First-principles data

Formula, Symmetry, System, Theory, Remark, Result
Ba3SnS5, "P4/ncc, No. 130", -, "the study of doping limits (r2SCAN+rVV10, against HSE06's band edges)", -, E_pin(p-type) − E_VBM 0.65 eV; n-type doping limit below the CBM 0.92 eV
AlSi2C2N, "Cmc21, No. 36", (1 5 0)-oriented surface, r²SCAN, -, specific surface energy 2.64 J/m²
Sc17TaMo2TcO36, "P1, No. 1", -, r²SCAN, the magnetic order is undecided, largest local moment 1.71 μ_B
Pb3BiRu4O14, "C2, No. 5", "neutral oxygen vacancy (V_O), at the O-rich extreme", r²SCAN, -, E_form -0.98 eV
Pb2HfO4, R-3m, (0001) surface, r2SCAN+U, -, IP 4.59 eV
Rb2In3Re5O20, "C2/c, No. 15", -, r²SCAN, -, theoretical density 5.41 g cm⁻³; formation energy ΔE_cp relative to the most competing phases 117 meV atom⁻¹; cohesive energy per atom 5.21 eV atom⁻¹
A15 Mo3Os, "Pm-3n, No. 223", (2 2 1)-oriented surface, r²SCAN, -, E_vac − E_F 4.31 eV
ZrTaCo4, "F-43m, No. 216", -, r²SCAN, -, B_0 199 GPa
Be8Ge8BiP15, P1, (01-1) surface, r²SCAN, -, specific surface energy 1.00 J/m²
HfZr2Ge, "P42/n, No. 86", -, GGA-PBEsol, -, volume per atom 20.1 A^3/atom
BaSr2Cu2Sc2O5Se2, "I4/mmm, No. 139", -, "the study of doping limits (r2SCAN, against HSE06's band edges)", -, n-type doping limit below the CBM 2.16 eV
TlHf4Te5, P-6m2, -, r2SCAN+rVV10, -, shear elastic modulus 35 GPa; Young's modulus of elasticity 91 GPa
MgZnS2, Pna21, -, r²SCAN, -, magnetic moment per atom 0.00 μB/atom
GdSi23O47F, "P1, No. 1", -, r²SCAN, -, shear elastic modulus 40 GPa; Young's modulus of elasticity 89 GPa
Na2GaAlTe4, "I-42m, No. 121", -, r2SCAN+rVV10, -, magnetic moment per atom 0.00 μB/atom
LiAg3F2, "P-3m1, No. 164", -, r²SCAN, -, magnetic moment per atom 0.00 μB/atom
LaMg2Zn4, "I4/mmm, No. 139", -, r²SCAN, -, volume per atom 19.3 A^3/atom
Li3Pd2, "I4/mmm, No. 139", -, r2SCAN+D4, -, ΔH_f -0.34 eV atom⁻¹
Mg2HfTe4, "Cmmm, No. 65", -, r2SCAN+rVV10, -, shear elastic modulus 25 GPa; Young's modulus of elasticity 63 GPa
Zr5MoN6, "C2/m, No. 12", -, r²SCAN, -, shear elastic modulus 143 GPa; Young's modulus of elasticity 366 GPa
LaBe3H9, "C2221, No. 20", -, r²SCAN, -, volume per atom 10.6 A^3/atom
Ca12Ga11Si12AsN36, "P1, No. 1", -, r²SCAN, -, ΔH_f -1.13 eV atom⁻¹
CsSr3Pd8Ge2As6, "P4/mmm, No. 123", -, GGA-PBEsol, -, shear elastic modulus 27 GPa; Young's modulus of elasticity 71 GPa
Zr4Si5Se3, "P4mm, No. 99", -, GGA-PBEsol, -, theoretical density 5.79 g cm⁻³; formation energy ΔE_cp relative to the most competing phases 96 meV atom⁻¹; density of states at the Fermi level 0.30 per eV per atom
Ba5Sr12ZnFe12N24, "P1, No. 1", -, r²SCAN, -, magnetic moment per atom 0.00 μB/atom
HfBe2C2, P-3m1, -, r²SCAN, -, magnetic moment per atom 0.00 μB/atom
InAs3O9, "P-6c2, No. 188", -, HSE, -, calculated bandgap energy 4.53 eV
ZnTi(BO3)2, "R-3, No. 148", -, r²SCAN, -, theoretical density 4.21 g cm⁻³; formation energy ΔE_cp relative to the most competing phases 40 meV atom⁻¹; cohesive energy per atom 6.16 eV atom⁻¹
AlSiO3, "P-31m, No. 162", -, r²SCAN, -, theoretical density 3.19 g cm⁻³; formation energy ΔE_cp relative to the most competing phases 82 meV atom⁻¹; cohesive energy per atom 6.29 eV atom⁻¹
YCo4B4, P42/nmc, (211) surface, r²SCAN, -, E_vac − E_F 4.18 eV
Bi2TiO5, Cm, -, HSE, -, calculated bandgap energy 3.90 eV
LiGe10MoTe8Se4, "P3m1, No. 156", -, HSE, -, calculated bandgap energy 0.59 eV